DFT results

Calculations on MoO2(HPO4)·H2O (space group P21/m) with r²SCAN+rVV10 yield a calculated VBM–CBM gap of 3.49 eV.